Calculated properties

compound & space group & case & method & D(E) averaged from about 0.2 eV below to about 0.2 eV above EF [states/eV per atom] & energy relative to the unstrained structure [meV per atom] & mean in-plane stress (negative in compression) [GPa] \\
\hline
NbV2Si & Ama2 & (100) in-plane biaxial strain of -0.5% & PBEsol & 1.291 & 0.486 & -1.930 \\